Calculated properties

Task: estimate the r2SCAN with HSE06's shift result for melt-quenched amorphous niobium titanium lead oxide (Nb0.67Ti0.2Pb0.13O2.205) (remark: a learned potential made the glass).
Answer: theoretical Eg (Tauc) 4.033 eV and n (λ = 633 nm) 2.172

Task: estimate the DFT-r2SCAN result for a-Mo-Ti-Ta (16 at.% Ti and 12 at.% Ta, balance Mo) (remark: a learned potential made the glass; some cells are partly ordered; this method failed its lab check).
Answer: sum of electronic and vibrational thermal conductivities at room temperature 6.93 W/m-K, electron thermal conductivity at room temperature 6.25 W/m-K and vibrational thermal conductivity κ_vib (300 K) 0.68 W/m-K

Task: estimate the DFT-r2SCAN result for a-Fe-B-C (29 at.% B and 5 at.% C, balance Fe) (remark: a learned potential made the glass).
Answer: cv (harmonic, 100 K) 0.225 J/g·K, cv (harmonic, 150 K) 0.337 J/g·K, cv (harmonic, 200 K) 0.413 J/g·K, cv (harmonic, 250 K) 0.464 J/g·K, cv (harmonic, 300 K) 0.499 J/g·K and cv (harmonic, 400 K) 0.542 J/g·K

Task: estimate the r2SCAN+rVV10 result for melt-quenched amorphous aluminum zinc phosphorus oxide (Al0.6Zn0.27P0.13O1.495) (remark: a learned potential made the glass; this method failed its lab check; its conductivities tend to be low).
Answer: harmonic (Allen-Feldman) thermal conductivity at 600 K 1.13 W/m-K

Task: estimate the r2SCAN+rVV10 result for melt-quenched amorphous silicon phosphorus oxide (Si0.74P0.26O2.13) (remark: a learned potential made the glass).
Answer: mass density 2.303 g cm⁻³, elastic modulus 61.827 GPa, mean cation coordination number 4.032, bond length averaged over all bonds 1.602 angstrom and E_form -2.759 eV per atom

Task: estimate the DFT-r2SCAN result for melt-quenched amorphous Si26Mg9.9La5.4O36.4N22.3 (remark: a learned potential made the glass).
Answer: E_form -2.276 eV per atom

Task: estimate the r2SCAN+rVV10 result for melt-quenched amorphous (Sn0.8Zr0.14Ge0.06)O2 (remark: a learned potential made the glass).
Answer: cv (harmonic, 100 K) 0.158 J/g·K, cv (harmonic, 150 K) 0.239 J/g·K, cv (harmonic, 200 K) 0.304 J/g·K, cv (harmonic, 250 K) 0.352 J/g·K, cv (harmonic, 300 K) 0.388 J/g·K and cv (harmonic, 400 K) 0.434 J/g·K

Task: estimate the r2SCAN+rVV10 result for melt-quenched amorphous indium tin silicon oxide (In0.36Sn0.34Si0.3O1.82) (remark: a learned potential made the glass; this method failed its lab check; its conductivities tend to be low).
Answer: κAF(300 K) 0.647 W/m-K and 300 K thermal diffusivity 0.287 mm²/s